Simulation summary

With LDA, we obtain for Lu2InGa (#123) (remark: doubtful: it includes the strain energy of another functional's geometry) an energy of formation of -0.52 eV/atom.
Calculations on SrCa3Po4 (#221) with GGA-PBEsol yield a mean electron mass of 0.33 m_e.
Calculations on Tl2O2ClBr (Pmm2) with DD-PBE0 yield a calculated smallest direct gap of 2.201 eV.
With HSE, we obtain for Ag3In2 (P-3m1) a calculated band gap of 0.00 eV.
Calculations on Rb2ScAlF4Cl4 (#139) with SG4 yield a volume of 21.0 Å³/atom.
Calculations on NdIrSb (#109) with PBEsol+SOC yield a net moment of 1.03 μB/atom.
Calculations on Pt3HgIn2 (P4/mmm) (+3% biaxial strain in the (001) plane) with r²SCAN yield a strain normal to the (001) plane of -5.291 %.
Calculations on RuMo3 (#11) (at 6 GPa) with GGA-PBEsol yield a density of states within about 0.2 eV of the Fermi level of 0.919 states/eV per atom.
With MACE-MPA-0 (machine-learned potential), we obtain for Pd7Cu2 (#12) a volume of 14.8 Å³/atom.
With DSH, we obtain for C8O4Te2 (#58) (+2% biaxial strain in the (001) plane) a calculated band gap of 2.84 eV.
With GGA-PBEsol, we obtain for Fe4RhGa5 (#123) a net moment of 0.24 μB/atom.
Calculations on NbVIr10 (#12) with LDA (remark: doubtful: it includes the strain energy of another functional's geometry) yield an energy of formation of -0.33 eV/atom.